Ga₂ScAlO₆ [R3, #146] was studied in DFT-HSE06, where its formation energy from the elements equals -2.7 eV per atom.